Computed values

When a Pt_Hf⁰ center in PtHf₂Si₂ (P4/mbm, tetragonal) (40-atom cell) is calculated with r²SCAN, the density of states within about 0.4 eV of the Fermi energy is 0.338 states/eV per atom.
When Cd substituting for Mg in Mg2LaZn3 (P6/mmm) (1 in 12) is calculated with vdW-DF2, the density of states within about 0.4 eV of the Fermi energy is 0.545 states/eV per atom.
When a Ru_Nb center in L12 Ir₃Nb (1 in 8) is calculated with HLE17, the density of states within about 0.4 eV of the Fermi energy is 0.697 states/eV per atom.
When a Ni_Cu center (7-fold site) in Cu₃SrGe₂ (P6₃/mmc, hexagonal) (1 in 18) is calculated with r²SCAN, the density of states within about 0.4 eV of the Fermi energy is 0.384 states/eV per atom.
We ran HSE on an In_Sb center in TiHfSb (P4/nmm, tetragonal) (1 in 8) and found that its density of states within about 0.4 eV of the Fermi energy is 0.460 states/eV per atom.
We ran GGA-PBEsol on a V_Nb⁰ center (next to 4 Cr and 4 Nb) in CrNb₃ (Fm3̄m, cubic) (32-atom cell) and found that its density of states within about 0.4 eV of the Fermi energy is 1.185 states/eV per atom.
We ran r²SCAN on Au substituting for Co (next to 8 Co and 4 Fe) in FeCo2Ni2 (I4mm) (1 in 18) and found that its density of states within about 0.4 eV of the Fermi energy is 0.855 states/eV per atom, its DOS spin polarization near E_F is -66.31 %, its total spin magnetic moment of the cell is 68.39 μB and its maximum atom-resolved spin moment is 2.963 μB.
We ran WC on IrMoRe₂Ta₄ (Pmmm, orthorhombic) and found that its density of states within about 0.4 eV of the Fermi energy is 0.511 states/eV per atom.